L12 Ni3Ge (Pm-3m), (211) surface by r²SCAN => work function φ 4.64 eV
LiLa3Se4 (#65) by r²SCAN+rVV10 => theoretical density 5.66 g/cc, signed distance to the hull of all other phases (positive above) 28 meV per atom, cohesive energy per atom 5.25 eV atom⁻¹, N(EF) 0.39 per eV per atom